Simulation summary

Task: estimate the r2SCAN+rVV10 result for the (111) surface of PrBeN in Cmcm.
Answer: surface energy 1.16 J/m2

Q: What does r2SCAN+rVV10 give for the (103) surface of SrRhBi2 in Immm?
A: The surface energy is 0.63 J/m2.

Q: What does r2SCAN+D4 give for the Bi$_{2}$GeSe$_{4}$(0001) surface in R3m, rhombohedral?
A: The surface energy is 0.15 J/m2.

Task: estimate the DFT (r2SCAN) result for the (103) surface of Fe2Al3Si in P4mm.
Answer: surface energy 1.89 J/m2

Q: What does DFT (r2SCAN) give for the (102) surface of HgCd$_{3}$Te$_{4}$ (mercury cadmium telluride) in I$\bar{4}$2m, tetragonal?
A: The surface energy is 0.24 J/m2.

Task: estimate the r2SCAN+rVV10 result for the cerium diantimonide(001) surface in Cmce, orthorhombic.
Answer: surface energy 0.90 J/m2

Task: estimate the r2SCAN+rVV10 result for the In$_{7}$SbSe$_{20}$(20$\bar{1}$) surface in Cm, monoclinic.
Answer: surface energy 0.18 J/m2

Task: estimate the r2SCAN+rVV10 result for the (100) facet of tetragonal HgRb$_{2}$SnTe$_{4}$ in I-42m.
Answer: surface energy 0.31 J/m2

Task: estimate the DFT (r2SCAN) result for the (101) face of orthorhombic HoNi₅Ga₇ in No. 44 (treated as non-magnetic).
Answer: surface energy 1.41 J/m2

Q: What does DFT (r2SCAN) give for the (131) surface of BaMoSiO6 in Fddd (remark: perhaps lowered by a distortion)?
A: The surface energy is 0.63 J/m2.

Task: estimate the r2SCAN+rVV10 result for the (0001) surface of ScInSe3 in R3m (remark: may be polar).
Answer: surface energy 0.26 J/m2

Q: What does r2SCAN+rVV10 give for the (001) surface of Cs$_{2}$Cd$_{3}$Te$_{4}$ (cesium cadmium telluride) in Ibam, orthorhombic?
A: The surface energy is 0.29 J/m2.

Q: What does DFT (r2SCAN) give for the (20$\bar{2}$1) surface of Al$_{2}$C (aluminum carbide) in P6$_{3}$/mmc, hexagonal?
A: The surface energy is 1.58 J/m2.

Task: estimate the DFT (LDA) result for the beta-Mn-type Mo$_{3}$Al$_{2}$C(110) surface.
Answer: surface energy 2.44 J/m2

Q: What does DFT (r2SCAN) give for the intermetallic HfTiAl(10$\bar{1}$3) surface in P6$_{3}$/mmc, hexagonal?
A: The surface energy is 2.15 J/m2.

Q: What does DFT (r2SCAN) give for the ZrNbO$_{4}$F(111) surface in Cc, monoclinic?
A: The surface energy is 0.78 J/m2.